First-principles data

CdTe3 (space group P-3m1, No. 164), (11-23) surface plane; r2SCAN+D4 (remark: perhaps lowered by a distortion); surface energy: 0.02 J/m²
Sb5Se5S2 (space group C2/m), (201) surface; r2SCAN+rVV10; work function: 4.28 eV
Li6CdZn5V5SbO24 (space group P1, No. 1), Vac_O (q = 0) defect; PBEsol; change of the net moment by a vacancy: 0.00 μB
Ag20Ge10OS20 (space group P-1, No. 2), H_i defect; r2SCAN, against HSE06's band edges; formation energy of interstitial H⁺ at the valence-band top: 0.41 eV
RbInO2 (space group R-3m); r2SCAN; bulk modulus: 99 GPa
Bi2O2(C4O4) (space group C2/m, No. 12); r2SCAN+rVV10; volume: 13.5 Å³ per atom
Zn2PCl (space group I-42d, No. 122); derived from HSE06, and from the study of doping limits (r2SCAN, against HSE06's band edges); span between the two doping limits: 1.09 eV
orthorhombic perovskite NdGaO3, element: O, temperature: 1200, vacancies: 2; PET-OMat corrected by r2SCAN, by classical dynamics; log10 of O's tracer diffusion coefficient (or its upper limit) at 1200 K with 2% of its sites empty, in dynamics under a potential corrected by DFT: -6.15 cm²/s; log ionic conductivity of O (or its upper limit) at 1200 K with 2% of its sites empty: -0.58 log₁₀ of S/cm; activation energy of O's diffusion with 2% of its sites empty, in dynamics under a potential corrected by DFT: 0.36 eV